Simulation summary

- Ba4BiOSb (100) surface [I4mm], 10.4 Å film: MACE-MPA-0 (machine-learned potential) surface energy 0.41 J/m2
- Co5Ga2Mn (100) surface [I4/mmm], 4.0 Å film: PET-OMat-S (machine-learned potential) surface energy 1.61 J/m2
- CrNi4 (101) surface [I4/m], 8.7 Å film: optB88-vdW (remark: doubtful: it includes the strain energy of another functional's geometry) surface energy 3.23 J/m2
- MnMo5Nb6 (001) surface [Immm], 20.2 Å film: WC (remark: doubtful: it includes the strain energy of another functional's geometry) surface energy 2.95 J/m2